Calculated properties

Crystal & Symmetry & System & Theory & Electron work function [eV] \\
\hline
tetragonal SnPt5P(001) surface & P4/mmm, no. 123 & outermost layer half a plane of P, subsurface 2 Pt & r²SCAN & 5.67 \\